Computed values

formula & symmetry & method & result \\
\hline
Mg5NiPt4 & P4/mmm & r2SCAN & unscreened Drude plasma energy 6.54 eV; unscreened plasma energy (minimum over polarisation directions) 6.30 eV; lowest bulk plasmon energy 15.16 eV; plasmonic quality factor −ε_1/ε_2 at 633 nm 0.64; solar energy absorption of an opaque layer 31 %; daylight transmittance of a 10 nm film 27 % \\
B₄PuZr & P6/mmm & r2SCAN & unscreened Drude plasma energy 3.22 eV; lowest bulk plasmon energy 18.50 eV; solar energy absorption of an opaque layer 48 %; daylight transmittance of a 10 nm film 25 %; ⟨ε_2^inter⟩ (800–2500 nm) 27 \\
CaZn₃ & Pnma & r2SCAN & unscreened Drude plasma energy 4.63 eV; unscreened plasma energy (minimum over polarisation directions) 4.26 eV; lowest bulk plasmon energy 11.42 eV; plasmonic quality factor −ε_1/ε_2 at 633 nm 0.49; solar energy absorption of an opaque layer 31 %; daylight transmittance of a 10 nm film 25 % \\
AlGa₁₄Sn & P4/mmm & r2SCAN & unscreened Drude plasma energy 10.69 eV; unscreened plasma energy (minimum over polarisation directions) 10.41 eV; lowest bulk plasmon energy 13.73 eV; plasmonic quality factor −ε_1/ε_2 at 633 nm 3.2; solar energy absorption of an opaque layer 7 %; daylight transmittance of a 10 nm film 8 % \\
CuIrZr₄ & P4/mmm & r2SCAN & unscreened Drude plasma energy 3.46 eV; unscreened plasma energy (minimum over polarisation directions) 2.49 eV; lowest bulk plasmon energy 13.31 eV; solar energy absorption of an opaque layer 39 %; daylight transmittance of a 10 nm film 19 %; hyperbolic bandwidth 0.00 eV \\
As₄Mo₅ & I4/m & r2SCAN & unscreened Drude plasma energy 3.34 eV; unscreened plasma energy (minimum over polarisation directions) 2.40 eV; lowest bulk plasmon energy 22.70 eV; solar energy absorption of an opaque layer 47 %; daylight transmittance of a 10 nm film 23 %; hyperbolic bandwidth 0.00 eV \\
FeB-type AgYb & - & r2SCAN & unscreened Drude plasma energy 3.55 eV; unscreened plasma energy (minimum over polarisation directions) 3.08 eV; lowest bulk plasmon energy 4.28 eV; extent of the optically clear region above the plasmon energy 0.00 eV; plasmonic quality factor −ε_1/ε_2 at 633 nm 0.99; solar energy absorption of an opaque layer 30 % \\
LaMg₅Pd₂ & Immm & r2SCAN & unscreened Drude plasma energy 4.94 eV; unscreened plasma energy (minimum over polarisation directions) 4.44 eV; lowest bulk plasmon energy 10.53 eV; plasmonic quality factor −ε_1/ε_2 at 633 nm 1.3; solar energy absorption of an opaque layer 26 %; daylight transmittance of a 10 nm film 36 % \\
BiO₆P₂ & Cmcm & r2SCAN & unscreened Drude plasma energy 1.69 eV; unscreened plasma energy (minimum over polarisation directions) 0.10 eV; lowest bulk plasmon energy 1.57 eV; threshold photon energy ħω_ib for interband absorption 3.69 eV; extent of the optically clear region above the plasmon energy 2.12 eV; solar energy absorption of an opaque layer 81 % \\
Ca6Au5P & Cmmm & r2SCAN & unscreened Drude plasma energy 3.80 eV; unscreened plasma energy (minimum over polarisation directions) 2.86 eV; lowest bulk plasmon energy 10.86 eV; plasmonic quality factor −ε_1/ε_2 at 633 nm 0.68; solar energy absorption of an opaque layer 40 %; daylight transmittance of a 10 nm film 39 % \\
Ga₇Sc & Fm3̄m & r2SCAN & unscreened Drude plasma energy 8.00 eV; lowest bulk plasmon energy 14.04 eV; plasmonic quality factor −ε_1/ε_2 at 633 nm 1.4; solar energy absorption of an opaque layer 16 %; daylight transmittance of a 10 nm film 12 %; ⟨ε_2^inter⟩ (800–2500 nm) 90 \\
PbSe & Pm3̄m & r²SCAN+rVV10 & unscreened Drude plasma energy 2.81 eV; lowest bulk plasmon energy 0.69 eV; extent of the optically clear region above the plasmon energy 0.00 eV; solar energy absorption of an opaque layer 57 %; daylight transmittance of a 10 nm film 20 %; ⟨ε_2^inter⟩ (800–2500 nm) 3.7 \\
AuBaZn₃ & I4mm & r2SCAN & unscreened Drude plasma energy 4.57 eV; unscreened plasma energy (minimum over polarisation directions) 3.85 eV; lowest bulk plasmon energy 9.79 eV; plasmonic quality factor −ε_1/ε_2 at 633 nm 0.53; solar energy absorption of an opaque layer 31 %; daylight transmittance of a 10 nm film 25 % \\
AlC₂Cr₃ & P6₃/mmc & r2SCAN & unscreened Drude plasma energy 3.18 eV; unscreened plasma energy (minimum over polarisation directions) 2.22 eV; lowest bulk plasmon energy 12.94 eV; solar energy absorption of an opaque layer 47 %; daylight transmittance of a 10 nm film 30 %; hyperbolic bandwidth 0.00 eV \\
GaN₂Sc₄Sn & P6̄m2 & r2SCAN & unscreened Drude plasma energy 3.90 eV; unscreened plasma energy (minimum over polarisation directions) 1.68 eV; lowest bulk plasmon energy 13.40 eV; plasmonic quality factor −ε_1/ε_2 at 633 nm 0.08; solar energy absorption of an opaque layer 46 %; daylight transmittance of a 10 nm film 35 % \\
Au₂Mg₅ & C2/c & r2SCAN & unscreened Drude plasma energy 4.80 eV; unscreened plasma energy (minimum over polarisation directions) 4.28 eV; lowest bulk plasmon energy 9.69 eV; plasmonic quality factor −ε_1/ε_2 at 633 nm 1.5; solar energy absorption of an opaque layer 20 %; daylight transmittance of a 10 nm film 25 % \\
InMg₂Sc & Amm2 & r2SCAN & unscreened Drude plasma energy 4.05 eV; unscreened plasma energy (minimum over polarisation directions) 3.64 eV; lowest bulk plasmon energy 12.03 eV; plasmonic quality factor −ε_1/ε_2 at 633 nm 0.32; solar energy absorption of an opaque layer 38 %; daylight transmittance of a 10 nm film 25 % \\
Y2Co2B2C & C2/m & r2SCAN & unscreened Drude plasma energy 3.07 eV; unscreened plasma energy (minimum over polarisation directions) 2.41 eV; lowest bulk plasmon energy 15.28 eV; solar energy absorption of an opaque layer 49 %; daylight transmittance of a 10 nm film 29 %; hyperbolic bandwidth 0.00 eV \\
As₃CaFe₄ & Pnma & r2SCAN & unscreened Drude plasma energy 1.69 eV; unscreened plasma energy (minimum over polarisation directions) 1.15 eV; lowest bulk plasmon energy 17.39 eV; solar energy absorption of an opaque layer 50 %; daylight transmittance of a 10 nm film 34 %; hyperbolic bandwidth 0.00 eV \\
Ba₂In₂Pt & C2/m & r2SCAN & unscreened Drude plasma energy 2.93 eV; unscreened plasma energy (minimum over polarisation directions) 1.73 eV; lowest bulk plasmon energy 9.69 eV; plasmonic quality factor −ε_1/ε_2 at 633 nm 0.14; solar energy absorption of an opaque layer 47 %; daylight transmittance of a 10 nm film 40 % \\
In₂LiRu & Fm3̄m & r2SCAN & unscreened Drude plasma energy 6.08 eV; lowest bulk plasmon energy 11.60 eV; plasmonic quality factor −ε_1/ε_2 at 633 nm 0.45; solar energy absorption of an opaque layer 36 %; daylight transmittance of a 10 nm film 35 %; ⟨ε_2^inter⟩ (800–2500 nm) 25 \\
NiScZn₁₁ & C2/m & r2SCAN & unscreened Drude plasma energy 5.09 eV; unscreened plasma energy (minimum over polarisation directions) 4.85 eV; lowest bulk plasmon energy 12.69 eV; plasmonic quality factor −ε_1/ε_2 at 633 nm 0.06; solar energy absorption of an opaque layer 34 %; daylight transmittance of a 10 nm film 20 % \\
Ge₂PdY & Immm & r2SCAN & unscreened Drude plasma energy 3.74 eV; unscreened plasma energy (minimum over polarisation directions) 2.66 eV; lowest bulk plasmon energy 15.62 eV; solar energy absorption of an opaque layer 45 %; daylight transmittance of a 10 nm film 26 %; hyperbolic bandwidth 0.00 eV \\
SrPd2Al9 & P6/mmm & r2SCAN & unscreened Drude plasma energy 4.18 eV; unscreened plasma energy (minimum over polarisation directions) 3.92 eV; lowest bulk plasmon energy 14.65 eV; solar energy absorption of an opaque layer 36 %; daylight transmittance of a 10 nm film 11 %; hyperbolic bandwidth 0.00 eV \\